Cd<sub>6</sub>SSe<sub>5</sub> in P-62m by MACE-MPA-0 (machine-learned potential) → enthalpy of formation -0.46 eV per atom
In<sub>3</sub>P<sub>6</sub>Sc<sub>2</sub>Y in P3m1 by HSE06 (remark: doubtful: it includes the strain energy of another functional's geometry) → enthalpy of formation -0.79 eV per atom